InOPS$_{3}$ (P1) by MACE-MPA-0 (machine-learned potential) -> B$_{0}$ 18 GPa
Ba$_{2}$O$_{8}$Sr$_{4}$Zr (I4/mmm) by DFT (PBEsol) -> ΔH$_{f}$ -2.9 eV per atom
Rh2Ni2Mg3In (Fmmm), +3% biaxial strain in the (100) plane by HSE06 hybrid DFT -> electronic density of states near the Fermi level (within about 0.2 eV) 0.190 states/eV per atom, strain energy per atom 16.47 meV per atom, average in-plane stress (tensile positive) 5.923 GPa
BaPb$_{4}$SrTe$_{6}$ (C2/m) by HSE06 hybrid DFT -> mass per unit volume 6.856 g/cc, mean nearest-neighbor separation 3.242 Å, cell parameter a 8.140 Å, unit-cell edge length b 14.13 Å, unit-cell edge length c 8.125 Å, lattice angle β of the conventional cell 109.4 deg
Mn$_{6}$NbTa$_{2}$V$_{3}$ (Cmmm), +2% isotropic strain within the (010) plane by r2SCAN meta-GGA (remark: without LO-TO splitting) -> highest optical phonon frequency at Γ 335 cm^-1
Sc2NiZn (Fm-3m) by HSE06 hybrid DFT -> electronic density of states near the Fermi level (within about 0.2 eV) 0.514 states/eV per atom, mean Fermi velocity ⟨v$_{F}$⟩ 6.015 10⁵ m/s
GaLiO$_{4}$Zn$_{2}$ (I-42m) by HSE06 hybrid DFT -> calculated minimum vertical band gap 3.582 eV
Lu2C3N6 (R32), +1.5% biaxial strain in the (10-10) plane by HSE06 hybrid DFT -> calculated minimum vertical band gap 4.941 eV
C$_{4}$TaTi$_{2}$W (Pmm2) by HSE06 hybrid DFT -> calculated bandgap 0.0 eV
SrMgIn4Pd2 (Immm) by HSE06 hybrid DFT -> calculated bandgap 0.0 eV
AlAs$_{4}$Ga$_{2}$In (P-42m) by HSE06 hybrid DFT -> calculated bandgap 1.3 eV
Co$_{2}$LiSn (Fm-3m), at the lattice parameters of Co$_{2}$FeSn by WC -> net magnetization 0.0 μB/atom
AgBaNaS$_{3}$SnTe (P1) by DFT-LDA (remark: doubtful: it includes the strain energy of another functional's geometry) -> energy of mixing ΔE$_{mix}$ (reference states: NaBaAgSnS$_{4}$ and NaBaAgSnTe$_{4}$, both in space group I-4) 18.03 meV per atom
AlCd$_{2}$NaS$_{4}$ (I-42m), at the lattice parameters of AgCd$_{2}$AlS$_{4}$ by HSE06 hybrid DFT -> calculated bandgap 3.3 eV
Fe$_{5}$Ir (C2/m) by MACE-MPA-0 (machine-learned potential) (remark: without LO-TO splitting) -> highest optical phonon frequency at Γ 266 cm^-1
CoF$_{6}$Sn (R-3) by DFT-LDA (remark: doubtful: it relaxed to a cell whose proportions differ from the given one's by over 8%) -> calculated bandgap 0.0 eV
B2 NiAl (Pm-3m), +4.5% shear strain between [001] and [110] by EAM (force field) -> strain energy per atom 8.749 meV per atom, shearing stress 5.486 GPa
Cr$_{2}$La$_{2}$O$_{3}$Te$_{2}$ (I4/mmm) by r2SCAN meta-GGA (remark: not the ground state) -> ΔH$_{f}$ -2.2 eV per atom
GaIn$_{3}$S$_{2}$Se$_{2}$ (R3m), 3 GPa by r2SCAN+D3(BJ) -> V/N 25 A^3/atom
GaIn$_{2}$Na$_{3}$O$_{6}$ (P-31m), +1% uniaxial deformation along [0001] by DFT (PBEsol) -> calculated minimum vertical band gap 2.155 eV
Cd$_{2}$La$_{3}$ (I4/mmm) by HSE06 hybrid DFT (remark: without LO-TO splitting) -> highest optical phonon frequency at Γ 102 cm^-1
C$_{2}$GeSi$_{5}$ (P3m1) by TM -> electronic density of states near the Fermi level (within about 0.2 eV) 0.279 states/eV per atom
Li$_{3}$O$_{4}$V (I-42m) by r2SCAN meta-GGA -> mass per unit volume 2.687 g/cc, mean nearest-neighbor separation 1.808 Å, cell parameter a 4.416 Å, unit-cell edge length c 8.605 Å, average nearest-neighbor distance at the 4-coordinate Li site 1.964 Å
LaMoN$_{3}$ (P2$_{1}$/m) by DFT (PBEsol) -> ΔH$_{f}$ -1.0 eV per atom